## AlGa3P3As (R3m), neutral P on the As site, 32-atom simulation cell
revPBE results
calculated largest gap near E_F: 1.469 eV
calculated E_LUMO − E_HOMO: 1.469 eV

## LiCr3O8 (Pnnm)
r2SCAN+rVV10 results
remark: not the ground state
calculated largest gap near E_F: 1.306 eV
calculated E_LUMO − E_HOMO: 1.306 eV

## Al4GaInP6 (C222), neutral P monovacancy (next to 4 Al), 24-atom simulation cell
PBEsol results
remark: doubtful: the moment doesn't fit the electron count, so bands are partly filled on this k-mesh
calculated largest gap near E_F: 0.628 eV
calculated E_LUMO − E_HOMO: 0.000 eV

## AlGaIn2O6 (P-6m2), Sn at the Al position, 1/4 substitution
PBE results
remark: doubtful
calculated largest gap near E_F: 1.206 eV